First-principles data

crystal & space group & case & functional & remark & ΔHf (EF = E_VBM + Eg/2) [eV] \\
\hline
luzonite Ga3AlAs4 & P-43m, No. 215 & gallium vacancy (V_Ga), growth conditions most conducive to defect formation & r2SCAN with HSE06 band edges & further charges may be stable & 2.38 \\